formula; system; method; remark; shortest bond length between an Ti atom of the adsorbate and an Co atom of the surface [Å]
Co(0001) with adsorbed TiI4 and no other surface species or termination layer; coverage 1.19 per nm², intact; vdW-DF2; partly dissociated, with a bond stretched by over 18%; 2.19